We ran LAK on r²SCAN geometries on an H that isn't a hydroxyl's at an O vacancy holding one H (charge 0; with one electron trapped on metals) in low-density non-crystalline InGaZnO<sub>4</sub> (mass density 4.75 g/cm³) (remark: not checked against measurements; a learned potential made the glass; such forms are almost never the stable ones; some sites may ionize in a larger cell; some sites have a separate and much higher structure than the next lower charge's) and found that its isotropic ¹H hyperfine constant averaged over the 6 sites coordinated by 1 In and 1 Ga is 23 MHz and its isotropic ¹H hyperfine constant averaged over the 5 sites coordinated by 1 In and 1 Zn is 47 MHz.